Computed values

* Sr₄ZrO₆ (space group R3̄c): r²SCAN shear modulus 50 GPa, Young's modulus 128 GPa